DFT results

formula  case  theory  remark  Ru 3d5/2 core-level binding energy relative to EF (calibrated against one experimental peak) [eV]  Ru 3d5/2 core-level shift with respect to the substrate line [eV]  initial-state component of the Ru 3d5/2 binding energy shift with respect to the substrate line [eV]  screening component of the substrate-referenced ruthenium 3d5/2 binding-energy shift [eV]
Ru(0001) with a quarter monolayer of atomic oxygen adsorbed at hcp hollows in a (2×2) arrangement  surface Ru atom (bonded to O and 9 Ru, and to 2 C and Cr of the adsorbate; 0.9 Å below the adsorbate-free surface's top heavy atom; one of 3 alike) beside intact adsorbed Cr(CO)6, coverage 0.99 per nm²  r2SCAN ΔSCF on r2SCAN+rVV10 geometries  its lab check passed, but had no case like this; at best metastable, as a reacted form is lower  280.19  0.19  0.23  -0.04